Simulation summary

Crystal & Functional & Shortest adatom–V bond length at the global-minimum site [Å] & Elevation above the unadsorbed surface's outermost atom at the energetically lowest site [Å] & Bader charge at the most stable site [e] & Absolute Hirshfeld spin moment of the adatom at its most stable site [Bohr magnetons] \\
\hline
a single Al adatom on V(110) & GGA-PBEsol & 2.51 & 1.94 & 0.04 & 0.00 \\